Simulation summary

* RhGe$_{4}$ [P3$_{1}$21]: PBEsol VRH shear modulus G 49.01 GPa, isotropic Young's modulus in the Voigt–Reuss–Hill (VRH) scheme 128.3 GPa, elastic stiffness coefficient c$_{11}$ 166.6 GPa, elastic stiffness coefficient c$_{12}$ 83.88 GPa, elastic stiffness coefficient c$_{13}$ 77.27 GPa, elastic stiffness coefficient c$_{33}$ 202.0 GPa